compound, space group, functional, "zero-point shift of the gap, with r2SCAN's phonons [meV]", "shift of the gap at 300 K from the static crystal's, with r2SCAN's phonons [meV]", "change of the gap with temperature near 300 K, with r2SCAN's phonons [meV/K]"
ZnInAsSe, "R3m, #160", "r2SCAN's harmonic phonons, and in part a learned potential's expansion of a structure that it relaxed and DFT didn't", -51, -132, -0.363
Na4MgSi2Se6, C2, "r2SCAN's harmonic phonons, and in part a learned potential's expansion of a structure that it relaxed and DFT didn't", -274, -492, -1.095
cubic zinc selenide, -, "r2SCAN's harmonic phonons, and in part a learned potential's expansion of a structure that it relaxed and DFT didn't", -78, -173, -0.448
luzonite Ga3AlAs4, P-43m, "r2SCAN's harmonic phonons, and in part a learned potential's expansion of a structure that it relaxed and DFT didn't", -73, -153, -0.405